Computed values

Q: What does HISS give for hydrogen interstitial close to the amorphous Al₂O₃/amorphous InGa₃Zn₂O₈ interface (0.6 Å into the amorphous InGa3Zn2O8 from interface 1, bonded to 1 O at charge +1, bonded to 1 Ga + 1 Zn at charge -1) (remark: one site in one model; a metastable level in HSE06; the glass itself may hold the carrier; the H stays a proton, with its electrons on the stack's own atoms; not converged with the cell's size; its depth differs with its charge; the same calculation in HSE06 missed its lab check)?
A: The trap energy ET − EV for the 0/-1 transition, with respect to the a-InGa₃Zn₂O₈ valence band is 3.12 eV.

Task: estimate the DFT-HSE06 result for W replacing Hf near the interface of an amorphous HfO₂ layer on amorphous InGa₃Zn₂O₈ (0.6 Å into the amorphous HfO2 from interface 2, at a site bonded to 6 O) (remark: one site in one model; one charge is only metastable; this method missed its lab check).
Answer: trap energy ET − EV for the +1/0 transition, with respect to the a-InGa₃Zn₂O₈ valence band 3.50 eV, (+1/0) charge transition level below the CBM of amorphous InGa₃Zn₂O₈ -0.64 eV, trap energy ET − EV for the +1/0 transition, with respect to the a-HfO₂ valence band 3.43 eV and (+1/0) charge transition level below the CBM of amorphous HfO₂ 2.13 eV